Computed values

Compound; Case; Functional; Remark; log10(rate on TiN(100) / rate on Al2O3) at 250 °C; log10(rate on TiN(100) / rate on Al2O3) at 550 °C
bare TiN(100) surface versus an amorphous Al2O3 surface with 7.2 OH per nm²; "initial uptake of MoOCl4 after the inhibitor pyridine (100 Pa; a full layer wherever it stays), precursor at 10 Pa"; transition-state theory on rev-vdW-DF2//r²SCAN+rVV10 (no better than guessing on published processes); "this method missed its lab check on sticking probabilities; first steps on ideal surfaces, not a film's selectivity; one patch of a glass that a learned potential made; the slab has a lower form; this approach missed its lab check on selectivity; uptake on TiN(100) may be too high"; 0.0; 0.0